Simulation summary

| Compound | Symmetry | System | Method | Remark | Result |
|---|---|---|---|---|---|
| ordered Sn0.2Ge0.8 | Cm, no. 8 | neutral germanium vacancy (site 8 of 8), simulation box of 30 atoms | LDA | - | near-Fermi-level density of states (DOS, window half-width ≈ 0.4 eV) 0.234 states/eV per atom |
| Fe2PtPd | P2/m, no. 10 | molybdenum replacing iron (site 1 of 3), 1 out of 16 | PBEsol | doubtful | lattice parameter a 5.357 Å; lattice parameter b 2.678 Å; c-axis length 7.933 Å; ⟨d⟩ from the doped site to its 12 NNs 2.674 Å; volume change per atom 0.601 % |
| Ta4Ni3 | Cmmm | neutral Ni-on-Ta antisite (14-fold site), 28-atom cell | HISS | - | near-Fermi-level density of states (DOS, window half-width ≈ 0.4 eV) 0.570 states/eV per atom |
| ordered In0.375Ga0.375Al0.25P | P222, no. 16 | boron replacing aluminum, 1 out of 4 | HSE06 | - | calculated largest gap near E_F 2.052 eV; calculated E_LUMO − E_HOMO 2.052 eV |
| RuAsO4 | I4_1md, no. 109 | neutral ruthenium vacancy, 24 atoms per supercell, pure elements as reference | r²SCAN+rVV10 | doubtful: it includes the strain energy of another functional's geometry | formation energy E_f 3.65 eV |
| Ca2Au6Sb | - | (10-10) thin film, ~11 Å thick, indexed on the ordered crystal's axes, outermost Au replaced by Ag | HSE12s | - | calculated band gap 0.00 eV |
| NbW2C3 | P-6m2, no. 187 | sulfur replacing carbon (next to 6 W), 1 out of 12 | r2SCAN | - | energy of substitution -0.02 eV |
| InAlN2 | P3m1 | neutral N vacancy (next to 3 Al and 1 In), 36-atom cell | r2SCAN | - | average outward displacement of the defect's nearest neighbors 0.095 Å; largest displacement magnitude among host-lattice atoms 0.337 Å |
| Ag2HfCl6 | P-31m | sheet, 3 layers | rVV10 | - | calculated band gap 2.43 eV |
| Ca2Ag3AuSi2S8 | P2, no. 3 | - | PBEsol | - | volume per atom 20.7 A^3/atom |
| Ba2RhBiN | P4/mmm | B substituting for N, 1 in 6 | MACE-MPA-0 (machine-learned potential) | - | energy of substitution 0.96 eV |
| Zr4S5SeTe2 | Pm | - | r2SCAN | doubtful: the average over energy may be far from the value at the Fermi level itself, and can even change the other way | near-Fermi-level density of states (DOS, window half-width ≈ 0.4 eV) 0.119 states/eV per atom |
| InGa7Te3Se5 | P3m1 | Sn substituting for Ga (site 3 of 7), 1 in 21 | rVV10 | - | energy of substitution 1.02 eV |
| IrNi4 | - | (100) thin film, ≈8-Å-thick layer, film plane {310} in the underlying cubic frame, outermost Ni exchanged for Cu | r2SCAN | - | net spin moment 0.70 μB/atom |
| Ti3CN2 | Cmcm | - | HISS | - | near-Fermi-level density of states (DOS, window half-width ≈ 0.4 eV) 0.273 states/eV per atom |
| Fe2Co2PtNi | P-3m1 | (10-10) surface, 3.5 Å film | MACE-MPA-0 (machine-learned potential) | - | specific surface energy 2.08 J/m2 |